When C12H8Br2FeN4 in No. 58 is calculated with r²SCAN+rVV10, the volume is 12.7 Å³ per atom.
When BiO2 in No. 87 is calculated with DFT (r2SCAN), the unscreened plasma energy of free electrons is 1.98 eV, the least unscreened plasma energy over polarisations is 1.39 eV, the lowest plasmon is 1.33 eV, the width of clear window above plasmon is 0.82 eV, the sunlight absorbed by an opaque piece is 74 % and the daylight through a 10 nm film is 84 %.
We ran DFT (r2SCAN) on B2 HoRh and found that its permittivity at 633 nm (ε1) is -5.8 and its permittivity at 633 nm (ε2) is 9.4.
When Rb6AuI5 in C2/m is calculated with r²SCAN+rVV10, the mean Bader charge (Rb) is 0.82 e, the mean Bader charge (Au) is -0.81 e and the mean Bader charge (I) is -0.82 e.
When C18H11BF2N2O2 in P21 is calculated with r²SCAN+rVV10, the electron density of states mass is 11 m_e, the effective density of conduction states at 300 K is 8.7e+20 per cm³, the distance to the next conduction band is 0.00 eV, the hole mass is 3.0 m_e, the hole density of states mass is 3.9 m_e and the effective density of valence states at 300 K is 1.9e+20 per cm³.
We ran DFT (r2SCAN) on Ca8Si11 in No. 44 and found that its absorption of a small sphere in water (400 to 700 nm) is 12 μm²/μm³ and its absorption of a small sphere in water (700 to 1350 nm) is 9.5 μm²/μm³.
We ran r²SCAN with spin–orbit coupling on SrCaCdBiAs in No. 36 and found that its valence spin splitting is 95 meV, its valence spin splitting coefficient α is 2.6 eV Å, its conduction spin splitting is 62 meV and its conduction spin splitting coefficient α is 1.8 eV Å.
When the 121Sb Mössbauer parameters of NbSbO4 in No. 2 is calculated with DFT (r2SCAN), the mean isomer shift against InSb is -6.21 mm/s.
We ran r²SCAN with spin–orbit coupling on Rb2LiGaSb2 in No. 72 and found that its r2SCAN gap with the coupling is 0.67 eV.
When Fr2Zn2S3 in No. 12 is calculated with r²SCAN+rVV10, the mean electron mass is 0.24 electron masses.
We ran r²SCAN+rVV10 shifted to the HSE06 gap on Tl2CrZr2Se6 in No. 12 and found that its theoretical onset above band gap is 0.21 eV, its onset of direct absorption at 10 per μm is 1.05 eV, its direct absorption at 589 nm is 3.6 per μm and its efficiency of an ideal solar cell 0.5 μm thick by direct absorption is 21.8 %.
When Mg2Pd3Au4 in No. 12 is calculated with DFT (r2SCAN), the colour CIELAB (L*) is 80, the colour CIELAB (a*) is 1, the colour CIELAB (b*) is 6 and the colour CIELAB (C*) is 6.
When Mg2WIr5B2 in No. 127 is calculated with DFT (r2SCAN), the states at Fermi level with spin-orbit coupling is 0.18 per eV per atom and the cohesive energy with spin-orbit coupling is 5.98 eV/atom.
We ran DFT (r2SCAN) on Hf3Rh2Pd in P4/mmm and found that its states at the Fermi level per eV per atom of its element (Hf 5d) is 0.81, its states at the Fermi level per eV per atom of its element (Rh 4d) is 0.62 and its states at the Fermi level per eV per atom of its element (Pd 4d) is 0.28.
When Sc4RuPt3 in No. 123 is calculated with DFT (r2SCAN) (remark: metallic, and in good metals electrons carry most of the heat), the bulk over shear modulus is 4.13, the longitudinal sound speed is 4.40 km/s, the transverse sound speed is 1.88 km/s, the mean sound speed is 2.12 km/s, the Debye temperature is 245 K and the minimum lattice thermal conductivity is 0.68 W/(m K).
We ran DFT (r2SCAN) on SrNiAuSn2 in No. 129 and found that its unscreened plasma energy of free electrons is 5.15 eV, its least unscreened plasma energy over polarisations is 4.84 eV, its lowest plasmon is 12.13 eV, its plasmonic quality −ε1/ε2 at 633 nm is 0.58, its sunlight absorbed by an opaque piece is 37 % and its daylight through a 10 nm film is 35 %.
When CuAuZn4 in C2/m is calculated with DFT (r2SCAN), the mean Bader basin volume (Cu) is 13.2 Å³, the mean Bader basin volume (Au) is 20.1 Å³ and the mean Bader basin volume (Zn) is 12.7 Å³.
We ran DFT (r2SCAN) on SrNi4In2 in No. 140 and found that its energy of formation is -0.19 eV per atom.
When ZrAu6Ga in No. 12 is calculated with DFT (r2SCAN), the absorption of a small sphere in water (400 to 700 nm) is 13 μm²/μm³ and the absorption of a small sphere in water (700 to 1350 nm) is 3.1 μm²/μm³.
When Rb2Hg2PdI4 in No. 139 is calculated with r²SCAN+rVV10, the states at Fermi level with spin-orbit coupling is 0.14 per eV per atom.
When KCa3SbO6 in No. 167 is calculated with DFT (r2SCAN), the energy of formation is -2.50 eV per atom.
When Ba2MgIn7 in No. 115 is calculated with DFT (r2SCAN), the permittivity at 633 nm (ε1) is -2.4 and the permittivity at 633 nm (ε2) is 24.
When Sr2Pt9Al16 in No. 71 is calculated with DFT (r2SCAN), the nearest neighbours (Pt–Al) is 2.50 Å and the nearest neighbours (Sr–Al) is 3.34 Å.
We ran DFT (r2SCAN) on BaIrGa4 in No. 51 and found that its colour CIELAB (L*) is 76, its colour CIELAB (a*) is -2, its colour CIELAB (b*) is 2 and its colour CIELAB (C*) is 3.